Computed values

We ran our DFT code (r²SCAN) on the 4H polytype of SiC containing 10^20.52 Al dopant atoms/cm³ after growth at 2200 °C in a 10^−1 bar hydrogen ambient with anion share 1 (remark: hydrogen from H2 or its compound with the anion, whichever gives it the lower chemical potential) and found that its log₁₀(p/cm⁻³) is 20.52, its base-10 logarithm of the compensating charge per cubic centimeter is 16.75 and its supersaturation (μ − μ<sub>sat</sub>) is -0.133 eV. We ran VASP (PBEsol with hybrid band edges) on ZnTe grown at 900 °C (anion share 1) with Li at a doping level of 10^20.7 cm⁻³ and found that its log₁₀(p/cm⁻³) is 18.72, its base-10 logarithm of the compensating charge per cubic centimeter is 19.94, its log₁₀ of the solute saturation concentration in cm⁻³ is 20.90 and its supersaturation (μ − μ<sub>sat</sub>) is -0.0279 eV. When GaSe grown at 900 °C (anion share 0.7) with Cd at a doping level of 10^18.5 cm⁻³ is calculated with our DFT code (r²SCAN), the log₁₀(p/cm⁻³) is 17.86, the acceptor ionization energy is 0.124 eV, the base-10 logarithm of the compensating charge per cubic centimeter is 15.62 and the supersaturation (μ − μ<sub>sat</sub>) is 0.0125 eV. When AlSb–GaSb alloy (4% GaSb) doped with Si to 10^19.5 cm⁻³, grown at 450 °C, anion share 0.5 and a hydrogen partial pressure of 10^−3 bar, with a post-growth anneal at 350 °C is calculated with VASP (PBEsol), the log₁₀(p/cm⁻³) is 19.40, the acceptor ionization energy is 0.0278 eV, the base-10 logarithm of the compensating charge per cubic centimeter is 18.52 and the supersaturation (μ − μ<sub>sat</sub>) is 0.290 eV. We ran VASP (PBEsol) on WS<sub>2</sub> grown at 700 °C (anion share 0.6) with Ta at a doping level of 10^18.35 cm⁻³ and found that its log₁₀(p/cm⁻³) is 17.82, its acceptor ionization energy is 0.110 eV and its supersaturation (μ − μ<sub>sat</sub>) is -1.07 eV. We ran HSE (25% exact exchange, 33% in cubic BN) defect energies in mass action on BAs grown at 865 °C (anion share 0.5) with Be at a doping level of 10^18.8 cm⁻³ and found that its log₁₀(p/cm⁻³) is 18.80, its log₁₀ of the solute saturation concentration in cm⁻³ is 18.93 and its supersaturation (μ − μ<sub>sat</sub>) is -0.0588 eV. When WSe<sub>2</sub> grown at 480 °C (anion share 0.7) with Nb at a doping level of 10^20.3 cm⁻³ is calculated with VASP (PBEsol with hybrid band edges), the log₁₀(p/cm⁻³) is 20.30, the acceptor ionization energy is 0.139 eV and the supersaturation (μ − μ<sub>sat</sub>) is 0.0733 eV. When GaP grown at 475 °C (anion share 0.7) with Mg at a doping level of 10^17.05 cm⁻³ is calculated with VASP (PBEsol with hybrid band edges), the log₁₀(p/cm⁻³) is 16.81, the acceptor ionization energy is 0.0392 eV, the base-10 logarithm of the compensating charge per cubic centimeter is 16.25 and the supersaturation (μ − μ<sub>sat</sub>) is 0.318 eV. When GaAs (Be doping 10^19/cm³, O doping 10^17.5/cm³, growth temp. 600°C, anion share 0.3) is calculated with VASP (PBEsol with hybrid band edges), the log₁₀(p/cm⁻³) is 18.99, the acceptor ionization energy is 0.0202 eV, the base-10 logarithm of the compensating charge per cubic centimeter is 17.49 and the supersaturation (μ − μ<sub>sat</sub>) is 1.67 eV. We ran VASP (PBEsol with hybrid band edges) on a 4H-SiC crystal grown in hydrogen (10^−1 bar, 1700 °C, anion share 0.5) with Al incorporated at 10^18.9 cm⁻³ and then heat-treated at 1200 °C (remark: hydrogen from H2 or its compound with the anion, whichever gives it the lower chemical potential) and found that its log₁₀(p/cm⁻³) is 16.53, its acceptor ionization energy is 0.354 eV, its base-10 logarithm of the compensating charge per cubic centimeter is 15.77, its log₁₀ of the solute saturation concentration in cm⁻³ is 19.53 and its supersaturation (μ − μ<sub>sat</sub>) is -0.433 eV. We ran VASP (PBEsol with hybrid band edges) on CuI, doped with 10^16 cm⁻³ O, grown at 350 °C with anion share 0.69 and found that its log₁₀(p/cm⁻³) is 19.05, its acceptor ionization energy is 0.391 eV, its base-10 logarithm of the compensating charge per cubic centimeter is 18.18, its log₁₀ of the solute saturation concentration in cm⁻³ is 19.49 and its supersaturation (μ − μ<sub>sat</sub>) is -0.551 eV. When CdTe–MgTe alloy (24% MgTe) doped with Li to 10^17 cm⁻³ and grown at 1000 °C at anion share 0.65 is calculated with VASP (PBEsol), the log₁₀(p/cm⁻³) is 17.57, the acceptor ionization energy is 0.0876 eV, the log₁₀ of the solute saturation concentration in cm⁻³ is 21.43 and the supersaturation (μ − μ<sub>sat</sub>) is -1.07 eV. When SnSe, doped with 10^15.4 cm⁻³ Na, grown at 450 °C with anion share 0.9 is calculated with VASP (PBEsol with hybrid band edges), the log₁₀(p/cm⁻³) is 18.64, the base-10 logarithm of the compensating charge per cubic centimeter is 12.83, the log₁₀ of the solute saturation concentration in cm⁻³ is 19.88 and the supersaturation (μ − μ<sub>sat</sub>) is -0.827 eV. We ran VASP (PBEsol with hybrid band edges) on GaAs, doped with 10^18.3 cm⁻³ Mg, grown at 800 °C with anion share 0.94 and found that its log₁₀(p/cm⁻³) is 18.27, its acceptor ionization energy is 0.0203 eV, its base-10 logarithm of the compensating charge per cubic centimeter is 17.1, its log₁₀ of the solute saturation concentration in cm⁻³ is 18.87 and its supersaturation (μ − μ<sub>sat</sub>) is -0.244 eV. We ran our DFT code (r²SCAN) on cubic BN doped with beryllium to a concentration of 10^18.5 cm⁻³ and grown at 1600 °C, anion share 1 and a hydrogen pressure of 10^0 bar (remark: hydrogen from H2 or its compound with the anion, whichever gives it the lower chemical potential) and found that its log₁₀(p/cm⁻³) is 17.82 and its supersaturation (μ − μ<sub>sat</sub>) is -0.835 eV. We ran HSE (33% exact exchange) defect energies in mass action on beryllium-doped GaSb with a dopant concentration of 10^19.8 cm⁻³, annealed at 400 °C after growth at 700 °C, an anion share of 1 and a hydrogen partial pressure of 10^−1 bar and found that its log₁₀(p/cm⁻³) is 19.80, its log₁₀ of the solute saturation concentration in cm⁻³ is 20.14 and its supersaturation (μ − μ<sub>sat</sub>) is -0.167 eV. When a crystal of SnO grown under hydrogen at 10^0 bar, anion share 1 and a temperature of 280 °C, with sodium doping of 10^17 per cm³ is calculated with our DFT code (r²SCAN) (remark: hydrogen from H2 or its compound with the anion, whichever gives it the lower chemical potential), the log₁₀(p/cm⁻³) is 19.35, the acceptor ionization energy is 0.0606 eV, the log₁₀ of the solute saturation concentration in cm⁻³ is 19.03 and the supersaturation (μ − μ<sub>sat</sub>) is -0.244 eV. When CuGaO<sub>2</sub> (dopant: Li, doping density: 10^20.7/cm³, growth: 1100 °C at anion share 0.55 and Cu share 1) is calculated with VASP (PBEsol), the log₁₀(p/cm⁻³) is 20.49 and the base-10 logarithm of the compensating charge per cubic centimeter is 17.18. When GaSb, doped with 10^20.15 cm⁻³ Zn, grown at 700 °C with anion share 0.75 is calculated with VASP (PBEsol), the log₁₀(p/cm⁻³) is 20.15, the acceptor ionization energy is 0.0105 eV and the supersaturation (μ − μ<sub>sat</sub>) is -0.452 eV. We ran VASP (PBEsol) on (In, Sb)-codoped Si (N_In = 10^18 cm⁻³, N_Sb = 10^19.8 cm⁻³, T<sub>growth</sub> = 900 °C) and found that its log₁₀(p/cm⁻³) is 12.09, its base-10 logarithm of the compensating charge per cubic centimeter is 19.8, its log₁₀ of the solute saturation concentration in cm⁻³ is 15.82 and its supersaturation (μ − μ<sub>sat</sub>) is 0.295 eV. We ran our DFT code (r²SCAN) on the 4H polytype of SiC containing 10^18.7 Ga dopant atoms/cm³ after growth at 2000 °C with anion share 1 and found that its log₁₀(p/cm⁻³) is 17.81, its base-10 logarithm of the compensating charge per cubic centimeter is 13.13 and its supersaturation (μ − μ<sub>sat</sub>) is -0.856 eV. We ran VASP (PBEsol) on 1200 °C-grown Si with 10^19.55/cm³ B doping and found that its log₁₀(p/cm⁻³) is 19.55, its base-10 logarithm of the compensating charge per cubic centimeter is 13.11 and its log₁₀ of the solute saturation concentration in cm⁻³ is 20.22. When 1050 °C-grown Si with 10^17.15/cm³ In doping is calculated with our DFT code (r²SCAN), the log₁₀(p/cm⁻³) is 17.02, the log₁₀ of the solute saturation concentration in cm⁻³ is 17.96 and the supersaturation (μ − μ<sub>sat</sub>) is -0.218 eV. We ran HSE (33% exact exchange) defect energies with PBEsol corrections in mass action on GaAs–GaSb alloy (50% GaSb) doped with Cd to 10^18.43 cm⁻³ and grown at 500 °C at anion share 0.06 and found that its log₁₀(p/cm⁻³) is 18.35.